Simulation summary

At the LAK on r2SCAN geometries level, an In atom (bonded to 6 O at 2.08 to 2.33 Å) in a-InGaZnO4 (cooling rate 3 K/ps) (defect-free, quenched sample 3) (remark: such values missed their lab check, which had only other elements; a learned potential made the glass) shows a ¹¹⁵In quadrupolar coupling constant C_Q of 151 MHz.